First-principles data

formula, system, functional, remark, result
amorphous InGaZnO₄, "In atom (neighbours O at 2.00, 2.13 and 2.15 Å; H at 1.73 Å; nearest metal Zn at 3.29 Å; 1.73 Å from the defect) at an O vacancy holding one H (charge -1; as H on metal; the missing O was bonded to 3 In and 1 Zn; nearest metals Zn at 1.5 Å, Zn at 1.7 Å, Zn at 1.8 Å, Zn at 2.4 Å and Zn at 3.2 Å)", LAK on r2SCAN geometries, "such values missed their lab check, which had only other elements; a learned potential made the glass; metals trap two of the electrons, and in HSE06 such forms are almost never as stable as charge +1; includes a lasting rearrangement of the glass", quadrupole coupling C_Q of ¹¹⁵In -410 MHz; field-gradient asymmetry η 0.25
amorphous phase of In-Ga-Zn-O with 1:3:2 cation stoichiometry, "In atom (bonded to 6 O at 2.10 to 2.47 Å), defect-free, quenched sample 1", r2SCAN, "such values missed their lab check, which had only other elements; a learned potential made the glass; the sign means little, as η is near 1", quadrupole coupling C_Q of ¹¹⁵In 199 MHz; field-gradient asymmetry η 0.93
amorphous phase of In-Ga-Zn-O with 4:2:3 cation stoichiometry, "In atom (with a share of the trapped electrons; neighbours O at 2.13, 2.15, 2.16 and 2.37 Å; nearest metal Zn at 2.78 Å; 2.76 Å from the defect) at an O vacancy holding one H (charge -1; as H on metal; the missing O was bonded to 2 In and 2 Zn; nearest metals In at 2.1 Å, Zn at 2.2 Å, Zn at 2.3 Å, In at 2.4 Å and In at 2.8 Å)", r2SCAN, "such values missed their lab check, which had only other elements; a learned potential made the glass; it may ionize in a larger cell; metals trap two of the electrons, and in HSE06 such forms are almost never as stable as charge +1", quadrupole coupling C_Q of ¹¹⁵In 288 MHz; field-gradient asymmetry η 0.46
amorphous In-Zn oxide (In:Zn = 1:1), "In atom (bonded to 5 O; to 6 O without the defect; 2.73 Å from the defect) at an O vacancy (charge +2; the missing O was bonded to 4 In; nearest metals In at 1.8 Å, In at 2.3 Å, In at 2.7 Å, In at 2.7 Å and In at 3.4 Å)", r2SCAN, "such values missed their lab check, which had only other elements; a learned potential made the glass; the structure isn't a minimum in HSE06; includes a lasting rearrangement of the glass", quadrupole coupling C_Q of ¹¹⁵In 299 MHz; field-gradient asymmetry η 0.66
amorphous In-Ga mixed oxide with a molar In-to-Ga ratio of 3:1, "In atom (bonded to 5 O at 2.10 to 2.28 Å), defect-free, quenched sample 2", r2SCAN, "such values missed their lab check, which had only other elements; a learned potential made the glass", quadrupole coupling C_Q of ¹¹⁵In 267 MHz; field-gradient asymmetry η 0.48
amorphous phase of In-Ga-Zn-O with 2:1:1 cation stoichiometry, "In atom (bonded to 5 O; 3.48 Å from the defect) at interstitial H (charge +1; as a hydroxyl; nearest metals Ga at 2.4 Å, In at 2.7 Å, In at 2.8 Å, Ga at 2.9 Å and Zn at 3.0 Å)", HSE06 on r2SCAN geometries, "such values missed their lab check, which had only other elements; a learned potential made the glass", quadrupole coupling C_Q of ¹¹⁵In 267 MHz
amorphous phase of In-Ga-Zn-O with 5:1:6 cation stoichiometry, "In atom (with a share of the trapped electrons; neighbours O at 2.10, 2.10 and 2.13 Å; nearest metal Ga at 2.59 Å; 1.78 Å from the defect) at an O vacancy (charge 0; the missing O was bonded to 2 In and 1 Ga; nearest metals Ga at 1.5 Å, In at 1.8 Å, Zn at 3.2 Å, In at 3.3 Å and Zn at 3.4 Å)", HSE06 on r2SCAN geometries, "such values missed their lab check, which had only other elements; a learned potential made the glass; includes a lasting rearrangement of the glass", quadrupole coupling C_Q of ¹¹⁵In -268 MHz; field-gradient asymmetry η 0.79
amorphous In-Ga mixed oxide with a molar In-to-Ga ratio of 2:1, "In atom (bonded to 6 O; 3.35 Å from the defect) at interstitial H (charge -1; as H on metal; nearest metals Ga at 1.8 Å, In at 1.8 Å, In at 2.9 Å, Ga at 3.0 Å and Ga at 3.3 Å)", HSE06 on r2SCAN geometries, "such values missed their lab check, which had only other elements; a learned potential made the glass; usually not the lowest form at this charge", quadrupole coupling C_Q of ¹¹⁵In 198 MHz
amorphous phase of In-Ga-Zn-O with 4:1:1 cation stoichiometry, "In atom (bonded to 5 O and 1 H; to 6 O without the defect; 2.20 Å from the defect) at an O vacancy holding one H (charge +1; as H on metal; the missing O was bonded to 2 In, 1 Ga and 1 Zn; nearest metals In at 2.1 Å, Ga at 2.1 Å, In at 2.2 Å, Zn at 2.4 Å and Zn at 3.4 Å)", r2SCAN, "such values missed their lab check, which had only other elements; a learned potential made the glass", quadrupole coupling C_Q of ¹¹⁵In -261 MHz; field-gradient asymmetry η 0.70
amorphous phase of In-Ga-Zn-O with 1:2:1 cation stoichiometry, "In atom (bonded to 5 O; 3.95 Å from the defect) at interstitial H (charge -1; as a hydroxyl; nearest metals Ga at 2.5 Å, Ga at 2.6 Å, Zn at 2.6 Å, In at 2.8 Å and Ga at 2.8 Å)", LAK on r2SCAN geometries, "such values missed their lab check, which had only other elements; a learned potential made the glass; it may ionize in a larger cell; metals trap two of the electrons, and in HSE06 such forms are almost never as stable as charge +1", quadrupole coupling C_Q of ¹¹⁵In -309 MHz
amorphous phase of In-Ga-Zn-O with 3:1:2 cation stoichiometry, "In atom (bonded to 5 O; to 6 O without the defect; 2.26 Å from the defect) at an O vacancy holding one H (charge -1; as H on metal; the missing O was bonded to 2 In and 1 Ga; nearest metals In at 2.0 Å, In at 2.3 Å, Ga at 2.4 Å, Ga at 3.0 Å and Zn at 3.5 Å)", r2SCAN, "such values missed their lab check, which had only other elements; a learned potential made the glass; metals trap two of the electrons, and in HSE06 such forms are almost never as stable as charge +1", quadrupole coupling C_Q of ¹¹⁵In 319 MHz; field-gradient asymmetry η 0.26
amorphous phase of In-Ga-Zn-O with 3:1:1 cation stoichiometry, "In atom (bonded to 6 O; 2.76 Å from the defect) at interstitial H (charge -1; as a hydroxyl; nearest metals Ga at 2.3 Å, In at 2.5 Å, In at 2.5 Å, In at 2.8 Å and Ga at 2.9 Å)", LAK on r2SCAN geometries, "such values missed their lab check, which had only other elements; a learned potential made the glass; it may ionize in a larger cell; metals trap two of the electrons, and in HSE06 such forms are almost never as stable as charge +1; includes a lasting rearrangement of the glass", quadrupole coupling C_Q of ¹¹⁵In -268 MHz
amorphous In-Zn mixed oxide with a molar In-to-Zn ratio of 1:3, "In atom (bonded to 5 O; 3.04 Å from the defect) at interstitial H (charge -1; as H on metal; nearest metals Zn at 1.7 Å, Zn at 1.7 Å, In at 2.6 Å, Zn at 2.8 Å and Zn at 3.0 Å)", r2SCAN, "such values missed their lab check, which had only other elements; a learned potential made the glass; usually not the lowest form at this charge; includes a lasting rearrangement of the glass", quadrupole coupling C_Q of ¹¹⁵In -313 MHz; field-gradient asymmetry η 0.58
amorphous phase of In-Ga-Zn-O with 10:1:1 cation stoichiometry, "In atom (bonded to 5 O; 3.47 Å from the defect) (the lower in coupling of 2 such) at interstitial H (charge -1; as a hydroxyl; nearest metals Zn at 2.5 Å, In at 2.6 Å, In at 2.6 Å, In at 3.0 Å and In at 3.3 Å)", HSE06 on r2SCAN geometries, "such values missed their lab check, which had only other elements; a learned potential made the glass; it may ionize in a larger cell; metals trap two of the electrons, and in HSE06 such forms are almost never as stable as charge +1; the sign means little, as η is near 1", quadrupole coupling C_Q of ¹¹⁵In -255 MHz
amorphous In₂O₃, "In atom (bonded to 6 O at 2.08 to 2.26 Å), defect-free, quenched sample 4", r2SCAN, "such values missed their lab check, which had only other elements; a learned potential made the glass", quadrupole coupling C_Q of ¹¹⁵In -107 MHz; field-gradient asymmetry η 0.71
amorphous In-Zn mixed oxide with a molar In-to-Zn ratio of 1:2, "In atom (neighbours O at 2.03, 2.15, 2.23 and 2.23 Å; H at 1.79 Å; nearest metal Zn at 2.87 Å; 1.79 Å from the defect) at an O vacancy holding one H (charge -1; as H on metal; the missing O was bonded to 4 In; nearest metals In at 1.9 Å, In at 2.2 Å, In at 2.3 Å, In at 2.7 Å and Zn at 2.9 Å)", r2SCAN, "such values missed their lab check, which had only other elements; a learned potential made the glass; it may ionize in a larger cell; metals trap two of the electrons, and in HSE06 such forms are almost never as stable as charge +1", quadrupole coupling C_Q of ¹¹⁵In -321 MHz; field-gradient asymmetry η 0.74
amorphous In-Ga oxide (In:Ga = 1:1), "In atom (bonded to 4 O; 3.57 Å from the defect) at an O vacancy (charge 0; the missing O was bonded to 3 In; nearest metals In at 1.8 Å, In at 2.0 Å, In at 2.0 Å, Ga at 3.2 Å and In at 3.6 Å)", r2SCAN, "such values missed their lab check, which had only other elements; a learned potential made the glass; the sign means little, as η is near 1", quadrupole coupling C_Q of ¹¹⁵In 286 MHz; field-gradient asymmetry η 0.95
amorphous phase of In-Ga-Zn-O with 2:2:1 cation stoichiometry, "In atom (bonded to 5 O at 2.05 to 2.31 Å), defect-free, quenched sample 5", HSE06 on r2SCAN geometries, "such values missed their lab check, which had only other elements; a learned potential made the glass", quadrupole coupling C_Q of ¹¹⁵In -354 MHz
amorphous In-Zn mixed oxide with a molar In-to-Zn ratio of 5:1, "In atom (bonded to 5 O; 3.62 Å from the defect) at an O vacancy (charge +2; the missing O was bonded to 4 In; nearest metals In at 2.1 Å, In at 2.2 Å, In at 2.4 Å, In at 2.8 Å and In at 3.6 Å)", r2SCAN, "such values missed their lab check, which had only other elements; a learned potential made the glass", quadrupole coupling C_Q of ¹¹⁵In 169 MHz; field-gradient asymmetry η 0.41
amorphous phase of In-Ga-Zn-O with 3:2:1 cation stoichiometry, "In atom (bonded to 6 O; 2.67 Å from the defect) at interstitial H (charge -1; as a hydroxyl; nearest metals Zn at 2.5 Å, Ga at 2.5 Å, In at 2.7 Å, In at 2.8 Å and Ga at 3.0 Å)", LAK on r2SCAN geometries, "such values missed their lab check, which had only other elements; a learned potential made the glass; metals trap two of the electrons, and in HSE06 such forms are almost never as stable as charge +1", quadrupole coupling C_Q of ¹¹⁵In 131 MHz